A (11-20)-oriented film of PtCo3Rh (~8 Å thick, outermost Rh replaced by Cu) was studied in HISS, where its calculated bandgap equals 0.00 eV.